Computed values

Mg3NiSb (P2)
functional: r²SCAN+rVV10
V/N: 21.8 Å^3/atom